Simulation summary

crystal	space group	system	method	remark	result
monoclinic HfO2	P21/c	interstitial Ru, charge -1, spin 1/2, about C1 symmetry, nucleus: O with 3 Hf at 2.03 to 2.12 Å, 2.85 Å from the atom with the most spin	r2SCAN on HSE06 geometries	this charge is never the stable one; in a test radical the isotropic part was over 25% off the all-electron value	a_iso(¹⁷O) -19.7 MHz; uniaxial hyperfine constant b of the oxygen-17 nucleus (A∥ = a + 2b) -6.48 MHz
amorphous 2:1:1 indium-gallium-zinc oxide	-	O atom (neighbours Ga at 1.89 Å (which has 4 O), In at 2.14 Å (5 O), In at 2.15 Å (5 O); 2.33 Å from the defect) at an O vacancy holding one H (charge -1; as H on metal; the missing O was bonded to 1 In, 1 Ga and 1 Zn; nearest metals In at 2.2 Å, In at 2.6 Å, Ga at 3.3 Å, Zn at 3.6 Å and Ga at 3.8 Å)	LAK ΔSCF on r2SCAN geometries	not checked against measurements; a learned potential made the glass; it may ionize in a larger cell; metals trap two of the electrons, and in HSE06 such forms are almost never as stable as charge +1; includes a lasting rearrangement of the glass; without the cell's charged background, about 0.2 eV higher per unit of positive charge	O 1s XPS binding energy shift vs. the mean over O atoms in the defect-free film 0.25 eV
gaseous Nb(NMe2)	-	name: (dimethylamido)niobium	ωB97M-V//ωB97X-D3(BJ)	-	Nb 5s contribution to the orbital occupied by the extra electron at the optimized anion geometry 86 %; weight of the relaxed anion's excess-electron orbital outside the span of the occupied free-atom shells 9 %; rms radius of the anion orbital holding the extra electron after geometry relaxation 2.9 Å
Ru(0001) surface with a monolayer of hydrogen adsorbed at fcc hollow sites	-	C atom (bonded to H, C and N; one of 2 alike) of intact adsorbed 1,3-dimethylimidazol-2-ylidene, coverage 0.99 per nm²	r2SCAN ΔSCF on r2SCAN+rVV10 geometries	its lab check passed, but had no case like this; at best metastable, as a reacted form is lower; the hole is probably overscreened in this small cell; a charge-transfer final state, so the main line may lie higher	EB(C 1s) (EF = 0, calibrated to one experimental line) 285.95 eV
the gas-phase dissociation ZnEt(SiMe3) → Zn(SiMe3) + C2H5	-	-	PBE0-D3(BJ)//ωB97X-D3(BJ)	not checked against measurements	0 K bond dissociation energy 2.54 eV
Si-decorated Σ3(111)/[1-10] coherent twin GB in fcc-Rh	-	substituting for Rh, 5.33 solute atoms per nm²	PBEsol + Landauer transport	the same calculation in r2SCAN missed its lab check on pure metals' clean boundaries; may not be converged	increase in resistance-area product over the clean boundary 0.294 fΩ m²; RA 0.372 fΩ m²; mean probability of electron backscattering at the interface 45.1 %; area-normalized Landauer conductance 1.212 ×10¹⁵ S/m²
lone Ru adatom on Mo(110) with 0.5 ML of O preadsorbed at threefold hollows in a (2×1) pattern	-	-	r2SCAN+rVV10	this method missed its lab check on metal adatoms; one such structure, met by chance	adsorption energy of the atom from vacuum, after it has incorporated into or reconstructed the surface -5.073 eV
SiO2 with an amorphous structure	-	one NO molecule, at one cell's lowest site, centred 3.19 Å from the nearest atom of the undisturbed glass, closest contact N to O 2.97 Å, at rest	r2SCAN+rVV10	a learned potential made the glass; the search can miss sites where the gas takes an electron or reacts	largest harmonic wavenumber of the guest species with the host immobilized 1980 cm^-1; 2nd highest harmonic frequency from the guest-only partial Hessian 120 cm^-1; 3rd highest guest harmonic frequency in the frozen-host approximation 80 cm^-1; 4th highest harmonic frequency of the guest (host atoms fixed) 50 cm^-1; 5th highest harmonic frequency of the guest (host atoms fixed) 50 cm^-1